Task: estimate the r2SCAN result for an interstitial K atom in β-Si3N4.
Answer: potassium Bader net charge at a total defect charge of +1 0.74 e

Q: What does r2SCAN give for an interstitial K atom in rhombohedral ZnInGaO4 [#160]?
A: The potassium Bader net charge at a total defect charge of +1 is 0.70 e.